r2SCAN+rVV10 run on Cu2AlInSe4 in I-4 (remark: doubtful: it includes the strain energy of another functional's geometry) finished: CuInSe2–CuAlSe2 mixing energy (I-42d endmembers as reference) = 3.682 meV atom⁻¹